{"compound": "TiV2Sn", "space_group": "P42/mmc", "system": "neutral antisite Sn on the Ti sublattice (Sn_Ti), 32-atom cell, from the pure elements", "method": "r²SCAN+D3(BJ)+SOC", "ΔEf [eV]": 1.10}
{"compound": "spinel Mg2VO4", "system": "Na-on-Mg substitution (Na_Mg), 1 in 8", "method": "optB86b-vdW+U", "electronic density of states near the Fermi level (within about 0.4 eV) [states/eV per atom]": 0.186, "spin polarisation of the electronic states near the Fermi level [%]": 100, "total spin magnetic moment of the cell [μ_B]": 3, "maximum site-projected spin moment [μ_B]": 0.955}
{"compound": "SnZnSSe", "space_group": "P3m1", "system": "ultrathin sheet, 1 layer", "method": "rVV10", "E_f [eV per atom]": -0.46}
{"compound": "Sr8Ca", "space_group": "I4/mmm", "system": "(110) surface, 17.6 Å film", "method": "DFT (PBEsol)", "electronic density of states near the Fermi level (within about 0.2 eV) [states/eV per atom]": 1.206}
{"compound": "CaRh3GaGe", "space_group": "P-6m2", "system": "Cu-on-Ga substitution (Cu_Ga), 1 in 6", "method": "N12", "electronic density of states near the Fermi level (within about 0.4 eV) [states/eV per atom]": 0.534}
{"compound": "CdHg2STe2", "space_group": "Cmc21", "method": "DFT (PBEsol)", "calculated electronic band gap [eV]": 0.00}
{"compound": "Rb4ICl7", "space_group": "Amm2", "method": "DFT (LDA)", "remark": "doubtful", "CBM effective mass [m₀]": 1.08}
{"compound": "Sc3HfPt12", "space_group": "P4/mmm", "system": "neutral Sc-site vacancy (V_Sc) (site 1 of 2), 32-atom cell, from the pure elements", "method": "DFT (r2SCAN)", "ΔEf [eV]": 5.62}